Simulation summary

| Formula | Space group | System | Theory | Remark | Surface energy per unit area [J m-2] |
|---|---|---|---|---|---|
| BaSrCdPBi | Cmc21 | (110) surface, 13.3 Å film | LDA | doubtful: it includes the strain energy of another functional's geometry | 0.81 |
| PtN$_2$ (platinum dinitride) | Pa-3 | (0 0 1) surface plane, t$_{film}$ = 7.2 Å | r2SCAN | - | -0.67 |
| RuGeSi(0 0 1) | P4/nmm | t$_{film}$ = 5.4 Å | vdW-DF2 | doubtful: it includes the strain energy of another functional's geometry | 0.52 |
| GaCoRuMn(1 1 0) | F-43m | t$_{film}$ = 4.1 Å | r2SCAN | - | 1.85 |
| Nb$_9$Ta$_2$(0 0 1) | C2/m | t$_{film}$ = 18.6 Å | r2SCAN | - | 2.68 |
| Ag$_2$SiAs$_2$(1 1 0) | I-42d | t$_{film}$ = 9.6 Å | HSE06 | - | 0.44 |
| Rh3Pt7 | C2/m | (100) surface, 20.6 Å film | SOGGA | doubtful: it includes the strain energy of another functional's geometry | 2.64 |
| PtSbSe(11-20) | P3m1 | t$_{film}$ = 7.8 Å | r2SCAN+SOC | doubtful: it includes the strain energy of another functional's geometry | 0.83 |
| PdMgF$_4$(0 1 0) | Cmmm | t$_{film}$ = 6.7 Å | HSE06 | doubtful: it includes the strain energy of another functional's geometry | 0.44 |
| Cd$_3$PbS$_4$(0 1 0) | Cm | t$_{film}$ = 8.4 Å | PBEsol | - | 0.35 |
| GaMn$_2$Ge(1 0 0) | I4mm | t$_{film}$ = 5.4 Å | PBEsol | doubtful | 2.00 |
| Rh2CoAl | Fm-3m | (110) surface, 6.3 Å film | PBEsol | - | 2.23 |